{"formula": "aluminum nitride", "case": "(S_N–Si_Al) defect complex, charge +1, spin 1/2, about Cs symmetry, nucleus: Al with 4 N at 1.89 to 1.93 Å, 3.28 Å from the atom with the most spin", "xc": "r²SCAN on HSE06 geometries", "remark": "the isotropic part lacks core polarization", "isotropic ²⁷Al hyperfine coupling a [MHz]": 57.0, "axial ²⁷Al hyperfine coupling b (A∥ = a + 2b) [MHz]": 2.62}
{"formula": "α-Al2O3", "sg": "R-3c", "case": "Ca on Al's site next to Ge on Al's site, charge -1, spin 1/2, about C3 symmetry, nucleus: Al with 6 O at 1.85 to 2.00 Å, 3.54 Å from the atom with the most spin, mean of 3 alike", "xc": "HSE", "remark": "this charge is never the stable one; the isotropic part lacks core polarization", "isotropic ²⁷Al hyperfine coupling a [MHz]": 3.71, "axial ²⁷Al hyperfine coupling b (A∥ = a + 2b) [MHz]": 0.71}